DFT-r2SCAN run on T′-CuO4Pr2 (remark: 4f moments left out) finished: magnetic moment = 0.0 μB/atom
DFT-r2SCAN run on As2Li2Si in Fdd2 finished: volume = 19 Å³/atom
DFT-r2SCAN run on InMoO7V in R3 finished: volume = 19 Å³/atom
QSGW run on H2Sr in Fm-3m finished: least direct gap by QSGW = 6.52 eV
r²SCAN+U run on CrF3In in I4/mcm finished: formation energy = -2.3 eV/atom
DFT-r2SCAN run on B4FeMg in Pbam finished: magnetic moment = 0.0 μB/atom
DFT-r2SCAN run on F6Hg2Mg2S in Fd-3m finished: volume = 14 Å³/atom
r²SCANh run on ordered SiSe0.5S1.5 in Cm finished: theoretical band gap = 3.7 eV
HSE06 with spin-orbit coupling run on AsGaTeZn in R3m finished: theoretical band gap = 0.5 eV
DFT-HSE06 run on LaMnSiN3 in Cm finished: formation energy = -1.1 eV/atom
DFT-PBE run on F3LiMn in R3c finished: magnetic moment = 0.0 μB/atom
DFT-r2SCAN run on TaMoC in P21212 finished: density = 12.26 g/cm³, cohesive energy = 7.49 eV/atom, states at Fermi level = 0.36 per eV per atom